Compound, Case, Theory, Remark, Result
oxidation of the Si-Si bond in the silicon cluster model Si(SiH3)2(OH)-SiH3 by H2O2 in aqueous solution, "stepwise oxidative pathway, 1 M etchant, 2 added explicit waters", ωB97M-V/C-PCM//B3LYP-D4, this method missed its lab check; the change with temperature is unreliable, lg(k/s⁻¹) per bond from Eyring theory at 80 °C and c(etchant) = 1 mol/L -5.5
aqueous-phase HF attack cleaving the Ge–N linkage of the Ge(OH)3-NHGe(OH)3 cluster representing an oxidized germanium nitride surface, "3 additional explicit water molecules, 1 M etchant, associative mechanism", LC-ωPBE-D3(BJ)/SMD//B3LYP-D4, this method missed its lab check; the change with temperature is unreliable, lg(k/s⁻¹) per bond from Eyring theory at 80 °C and c(etchant) = 1 mol/L 6.7
the aqueous cleavage of the Ge-Ge bond of GeH(GeH3)F-GeH3 (a cluster model of germanium) by OH⁻, "3 further explicit waters, etchant at 1 mol/L, associative path", PBE0-D3(BJ)/SMD//B3LYP-D4, this method missed its lab check; the change with temperature is unreliable; ωB97M-V's barriers for Ge and SiGe are far above those from measured etch rates, lg(k/s⁻¹) per bond from Eyring theory at 80 °C and c(etchant) = 1 mol/L -0.6
aqueous cleavage of the Ge-Ge bond of GeH2(GeH3)-GeH3 (a cluster model of germanium) by HF with acetic acid, "reactants plus 3 explicit H2O, preformed etchant complex conc. 1 M, direct non-adduct route", LC-ωPBE-D3(BJ)/SMD//B3LYP-D4, this method missed its lab check; the change with temperature is unreliable; ωB97M-V's barriers for Ge and SiGe are far above those from measured etch rates, common logarithm of the transition-state theory (TST) rate per bond per second with 1 molar pre-associated etchant at 80 °C -13.1